Computed values

Gd3 O6 Y1 in Cmc21, no. 36; DFT (r2SCAN); shortest Y–O bond length 2.15 Å; shortest Gd–O bond length 2.27 Å
S1 Sb1 Y2 in R-3m, no. 166; r2SCAN+rVV10 (remark: metallic, and in good metals electrons carry most of the heat); B/G 1.60; longitudinal sound velocity 5.15 km/s; shear wave velocity 3.01 km/s; mean sound speed 3.34 km/s; θ_Debye 339 K; minimum lattice thermal conductivity κ_min 0.73 W/(m K)
γ-disodium tetrafluoroberyllate in Pnma, no. 62; DFT (r2SCAN); theoretical Eg^dir 7.72 eV
Cd1 F1 Na2 O4 P1 in Pnma, no. 62; DFT (r2SCAN); electron DOS effective mass 0.49 m0; effective density of states for electrons at T = 300 K 8.5e+18 per cm³; energy distance from the lowest conduction band to the next 0.79 eV; effective hole mass 2.2 m0; mh* (DOS) 5.2 m0; NV (300 K) 3e+20 per cm³
Ga1 Ge11 Mn12 Sc2 in P-6m2, no. 187; DFT (r2SCAN); net magnetization 0.02 Bohr magnetons per atom
Ca2AgN in R3m; DFT (r2SCAN); interband transition threshold 0.32 eV; solar absorptance of an opaque sample 51 %; luminous transmittance of a 10 nm thick film 45 %; hyperbolic bandwidth 0.51 eV; avg. Im ε_inter for λ from 800 to 2500 nm 25
H2 Mn1 Te2 in C2/m, no. 12; r2SCAN+rVV10; reflectivity for light of wavelength 450 nm 26 %; reflectivity for light of wavelength 550 nm 41 %; reflectivity for light of wavelength 633 nm 32 %; reflectivity for light of wavelength 650 nm 32 %
Mn2 Ni1 Zn1 in P4mm, no. 99; DFT (r2SCAN); reflectance trough wavelength 740 nm; reflectivity at the dip 50 %